Calculated properties

Formula & System & Method & Remark & Result \\
\hline
Mg and Ge co-doped wurtzite GaN (12.5% and 12.5% of cation sites, respectively) & stress-free, Ga$_{36}$Mg$_6$Ge$_6$N$_{48}$ SQS supercell, one configuration, monodomain & r2SCAN & the same calculation in r2SCAN+rVV10 missed its lab check & 33 component of the piezoelectric strain tensor d 3.0 pm/V; 31 component of the piezoelectric strain tensor d -1.5 pm/V; 15 component of the piezoelectric strain tensor d -3.1 pm/V; piezoelectric strain coefficient d33,f of a laterally clamped film, along c 2.23 pm/V \\
Hf$_{0.5}$Zr$_{0.5}$O$_2$:Be (Pca2₁, 3.12% cation-site substitution, 1.56% of O sites vacant for charge balance) & cell and ions relaxed to zero stress, single Zr$_{16}$Hf$_{15}$BeO$_{63}$ SQS cell, single-domain state, 1 along the long axis, 3 along P measured from the fluorite phase & r2SCAN & not checked against measurements & 33 component of the piezoelectric strain tensor d -1.6 pm/V; 31 component of the piezoelectric strain tensor d -3.3 pm/V; 32 component of the piezoelectric strain tensor d -2.3 pm/V; 15 component of the piezoelectric strain tensor d -3.2 pm/V; 24 component of the piezoelectric strain tensor d 7.9 pm/V; piezoelectric strain coefficient d33,f of a laterally clamped film, along c -3.22 pm/V \\
Zn and Ta co-doped wurtzite AlN (16.7% and 8.33% of cation sites, respectively) & stress-free, Al$_{36}$Zn$_8$Ta$_4$N$_{48}$ SQS supercell, one configuration, monodomain & PBEsol & the same calculation in r2SCAN+rVV10 missed its lab check & 33 component of the piezoelectric strain tensor d 7.7 pm/V; 31 component of the piezoelectric strain tensor d -3.0 pm/V; 15 component of the piezoelectric strain tensor d -3.2 pm/V; piezoelectric strain coefficient d33,f of a laterally clamped film, along c 5.44 pm/V \\
wurtzite Al$_{0.67}$Sc$_{0.33}$N with Be on 12.5% of the cation sites and compensating vacancies on 4.17% of the N sites & stress-free, Al$_{26}$Sc$_{16}$Be$_6$N$_{46}$ SQS supercell, one configuration, monodomain & PBEsol & the same calculation in r2SCAN+rVV10 missed its lab check & 33 component of the piezoelectric strain tensor d 40.4 pm/V; 31 component of the piezoelectric strain tensor d -13.7 pm/V; 15 component of the piezoelectric strain tensor d -1.7 pm/V; piezoelectric strain coefficient d33,f of a laterally clamped film, along c 19.43 pm/V \\
Zn and Zr co-doped wurtzite AlN (8.33% and 8.33% of cation sites, respectively) & stress-free, Al$_{40}$Zn$_4$Zr$_4$N$_{48}$ SQS supercell, one configuration, monodomain & r2SCAN & the same calculation in r2SCAN+rVV10 missed its lab check & 33 component of the piezoelectric strain tensor d 7.3 pm/V; 31 component of the piezoelectric strain tensor d -2.9 pm/V; 15 component of the piezoelectric strain tensor d -3.0 pm/V; piezoelectric strain coefficient d33,f of a laterally clamped film, along c 5.26 pm/V \\
Al- and V-codoped o-HfO$_2$ (Pca2₁), Al at 6.25% and V at 6.25% of the cation sublattice & cell and ions relaxed to zero stress, single Hf$_{28}$Al$_2$V$_2$O$_{64}$ SQS cell, single-domain state, 1 along the long axis, 3 along P measured from the fluorite phase & LDA & not checked against measurements; uncertain, as one strain is very soft & 33 component of the piezoelectric strain tensor d -2.6 pm/V; 31 component of the piezoelectric strain tensor d -5.4 pm/V; 32 component of the piezoelectric strain tensor d -1.6 pm/V; 15 component of the piezoelectric strain tensor d -3.2 pm/V; 24 component of the piezoelectric strain tensor d 10.6 pm/V \\
ZrO$_2$:Er (Pca2₁, 18.8% cation-site substitution, 4.69% of O sites vacant for charge balance) & cell and ions relaxed to zero stress, single Zr$_{26}$Er$_6$O$_{61}$ SQS cell, single-domain state, 1 along the long axis, 3 along P measured from the fluorite phase & HSE06 & not checked against measurements; the polar phase is strongly distorted; a more distorted form of the stress-free polar phase is lower & 33 component of the piezoelectric strain tensor d 0.3 pm/V; 31 component of the piezoelectric strain tensor d 2.5 pm/V; 32 component of the piezoelectric strain tensor d -1.4 pm/V; 15 component of the piezoelectric strain tensor d 4.5 pm/V; 24 component of the piezoelectric strain tensor d 12.3 pm/V; piezoelectric strain coefficient d33,f of a laterally clamped film, along c 0.39 pm/V \\
wurtzite Al$_{0.83}$Sc$_{0.17}$N with charge-compensating vacancies on 4.17% of cation sites and 4.17% of N sites & stress-free, Al$_{38}$Sc$_8$N$_{46}$ SQS supercell, one configuration, monodomain & LDA & - & 33 component of the piezoelectric strain tensor d 20.9 pm/V; 31 component of the piezoelectric strain tensor d -7.3 pm/V; 15 component of the piezoelectric strain tensor d -3.0 pm/V; piezoelectric strain coefficient d33,f of a laterally clamped film, along c 12.28 pm/V \\
Sr and Ge co-doped wurtzite AlN (8.33% and 8.33% of cation sites, respectively) & stress-free, Al$_{40}$Sr$_4$Ge$_4$N$_{48}$ SQS supercell, one configuration, monodomain & r2SCAN & the same calculation in r2SCAN+rVV10 missed its lab check & 33 component of the piezoelectric strain tensor d 5.2 pm/V; 31 component of the piezoelectric strain tensor d -2.1 pm/V; 15 component of the piezoelectric strain tensor d -3.9 pm/V; piezoelectric strain coefficient d33,f of a laterally clamped film, along c 3.87 pm/V \\
wurtzite ZnO with Mg on 58.3% of the cation sites & stress-free, one quasi-random Mg28Zn20O48 cell, single domain & r²SCAN+rVV10 & this method missed its lab check & 33 component of the piezoelectric strain tensor d 19.4 pm/V; 31 component of the piezoelectric strain tensor d -8.4 pm/V; 15 component of the piezoelectric strain tensor d -9.2 pm/V; piezoelectric strain coefficient d33,f of a laterally clamped film, along c 9.23 pm/V \\
B4 AlN with 8.33% As occupancy of the anion site & σ = 0, Al$_{48}$N$_{44}$As$_4$ supercell, monodomain & LDA & the same calculation in r2SCAN+rVV10 missed its lab check & 33 component of the piezoelectric strain tensor d 5.4 pm/V; 31 component of the piezoelectric strain tensor d -2.1 pm/V; 15 component of the piezoelectric strain tensor d -3.3 pm/V; piezoelectric strain coefficient d33,f of a laterally clamped film, along c 4.25 pm/V \\
wurtzite AlN with Mg on 4.17% of the cation sites and O on 4.17% of the anion sites & stress-free, one quasi-random Al46Mg2N46O2 cell, single domain & PBEsol & the same calculation in r2SCAN+rVV10 missed its lab check & 33 component of the piezoelectric strain tensor d 6.6 pm/V; 31 component of the piezoelectric strain tensor d -2.7 pm/V; 15 component of the piezoelectric strain tensor d -3.2 pm/V; piezoelectric strain coefficient d33,f of a laterally clamped film, along c 4.87 pm/V \\
Ca and Nb co-doped wurtzite GaN (33.3% and 16.7% of cation sites, respectively) & stress-free, Ga$_{24}$Ca$_{16}$Nb$_8$N$_{48}$ SQS supercell, one configuration, monodomain & r2SCAN & the same calculation in r2SCAN+rVV10 missed its lab check; uncertain, as one strain is very soft; functionals disagree widely & 33 component of the piezoelectric strain tensor d 12.4 pm/V \\
ZrO$_2$:Nd (Pca2₁, 12.5% cation-site substitution, 3.12% of O sites vacant for charge balance) & cell and ions relaxed to zero stress, single Zr$_{28}$Nd$_4$O$_{62}$ SQS cell, single-domain state, 1 along the long axis, 3 along P measured from the fluorite phase & r²SCAN+rVV10 & not checked against measurements; the polar phase is strongly distorted & 33 component of the piezoelectric strain tensor d 0.4 pm/V; 31 component of the piezoelectric strain tensor d 1.2 pm/V; 32 component of the piezoelectric strain tensor d -2.0 pm/V; 15 component of the piezoelectric strain tensor d 4.2 pm/V; 24 component of the piezoelectric strain tensor d 13.0 pm/V; piezoelectric strain coefficient d33,f of a laterally clamped film, along c 0.03 pm/V \\
Nd-doped wurtzite GaN with Nd on 16.7% of cation sites & stress-free, Ga$_{40}$Nd$_8$N$_{48}$ SQS supercell, one configuration, monodomain & r²SCAN+rVV10 & this method missed its lab check & 33 component of the piezoelectric strain tensor d 5.6 pm/V; 31 component of the piezoelectric strain tensor d -2.8 pm/V; 15 component of the piezoelectric strain tensor d -5.8 pm/V; piezoelectric strain coefficient d33,f of a laterally clamped film, along c 3.49 pm/V \\
polar orthorhombic (Pca21) ZrO2 with Ca on 3.12% of the cation sites and Mo on 3.12% of the cation sites & stress-free, one quasi-random Zr30CaMoO64 cell, single domain, axis 1 the long one and 3 along the polarization as counted from fluorite & r2SCAN & not checked against measurements & 33 component of the piezoelectric strain tensor d -2.6 pm/V; 31 component of the piezoelectric strain tensor d -9.7 pm/V; 32 component of the piezoelectric strain tensor d -3.4 pm/V; 15 component of the piezoelectric strain tensor d -6.1 pm/V; 24 component of the piezoelectric strain tensor d 9.1 pm/V; piezoelectric strain coefficient d33,f of a laterally clamped film, along c -5.63 pm/V \\